Computed values

r²SCAN predicts that Hg on Ga's site in zinc-blende GaAs (F-43m) (charge -1) (remark: such values missed their lab check, which had only other elements; one k-point can split like atoms by about 0.3 eV) has a Ga 2p binding-energy shift from the defect-free crystal in the initial-state approximation (average of 12 atoms 4.0 Å from the defect center) of -0.31 eV.